## Ti3FeAs2 (P2_1/m), double counting: fixed, bands: r2scan, kelvin: 600
r2SCAN+DMFT at 600 K with a fixed double counting results
magnetic-ion character at the poorer band edge in DMFT, set to 0 if gapless or if a wide band determines the gap: 0.00 %

## Ge5Te6 (R-3m)
r2SCAN+rVV10 results
elastic shear modulus: 10 GPa
elastic modulus: 29 GPa

## MnIn4 (Im-3m), (310) surface plane
r²SCAN results
surface energy σ: 0.8 J m⁻²

## InSiSe3 (P-31m)
AFQMC on cohesion (against r2SCAN) results
cohesive energy correction ΔE_coh from AFQMC: 0.09 eV per atom

## Li6Sn2O7 (P-1)
HSE06 results
computed bandgap energy: 4.6 eV

## MgAu2SnS4 (P-4)
r²SCAN results
mean atomic volume: 29 Å^3/atom

## Al2CS (I-42d)
AFQMC on the volume (with the RPA's size correction) results
AFQMC bulk modulus: 118 GPa
volume from auxiliary-field quantum Monte Carlo: 15.25 Å^3/atom
volume correction ΔV/V from AFQMC: 0.3 %

## K3PtH5 (P4/mbm)
HSE06 results
computed smallest direct gap: 4.53 eV

## TiV2O4 (P-1)
r2SCAN+U results
elastic shear modulus: 91 GPa
elastic modulus: 231 GPa

## Mn2Fe3Al (Cmmm), (131) surface plane
r²SCAN results
surface energy σ: 2.1 J m⁻²

## Y3Cu2 (P4/mbm), (111) surface
r²SCAN results
surface energy σ: 1.1 J m⁻²

## anti-K2NiF4-type Ba4Sb2O
G0W0 from r2SCAN (with r2SCAN's spin-orbit coupling added) results
computed G0W0+SOC direct band gap: 1.37 eV
computed difference between the direct and fundamental band gaps (G0W0+SOC): 0.00 eV

## pseudowollastonite-type strontium metasilicate
G0W0 from r2SCAN, before the exciton results
one-shot GW bandgap before subtracting the exciton binding energy: 7.83 eV

## Ta3BeB3 (Cmcm)
r²SCAN results
mean atomic volume: 11 Å^3/atom

## MgMnF5 (P-1)
r2SCAN+U results
mean atomic volume: 12 Å^3/atom

## Cs2CuF6 (I4/mmm)
r²SCAN results
remark: the magnetic order is undecided
magnetic moment per atom: 0.1 μB/atom

## Ca3SiBr2 (C2/m)
HSE06 results
computed smallest direct gap: 1.30 eV

## Mn2Ge (P6_3/mmc), (10-10) surface plane
r²SCAN results
surface energy σ: 1.3 J m⁻²

## Zn2In2O5 (R3m)
r²SCAN results
crystallographic density D_x: 6.30 g cm⁻³
energy relative to the most stable decomposition products: 94 meV atom⁻¹
E_coh: 4.10 eV per atom

## RbAuTe (Pmma)
G0W0 with spin-orbit coupling results
computed bandgap energy: 1.9 eV

## YPO4·2H2O (C2/c)
HSE06+D3 results
magnetic moment per atom: 0.0 μB/atom

## TaCo4Al3 (I4/mmm)
r²SCAN results
bulk elastic modulus: 197 GPa

## NaV2O4 (Pmmn)
r2SCAN+U results
remark: the magnetic order is undecided
largest atom-resolved magnetic moment: 1.37 μB
saturation magnetic polarisation J_s: 0.42 T
lowest energy among non-FM spin configurations, referenced to FM: 0.0 meV per magnetic atom

## HfMoO4 (Cmmm), (100) surface
r²SCAN results
surface energy σ: 1.2 J m⁻²

## GeSiSe3 (C2/m)
optB86b-vdW results
crystallographic density D_x: 4.51 g cm⁻³
energy relative to the most stable decomposition products: 49 meV atom⁻¹

## AgGa3As2Se2 (Fmm2)
HSE06 results
computed smallest direct gap: 0.73 eV

## Hf3ZrZnGa11 (P4mm)
r²SCAN results
bulk elastic modulus: 110 GPa

## ordered ZnSe0.8S0.2 (I-4)
r²SCAN results
crystallographic density D_x: 5.08 g cm⁻³
energy relative to the most stable decomposition products: 4 meV atom⁻¹
E_coh: 2.91 eV per atom

## Mn2VGe (I4/mmm)
r²SCAN results
mean atomic volume: 14 Å^3/atom

## Co5Ga4Ge (P4/mmm)
r²SCAN results
remark: the magnetic order is undecided
magnetic moment per atom: 0.1 μB/atom

## spinel CuV2S4
r²SCAN results
magnetic moment per atom: 0.4 μB/atom

## CsCu5S3 (Pmma)
r²SCAN results
elastic shear modulus: 17 GPa
elastic modulus: 44 GPa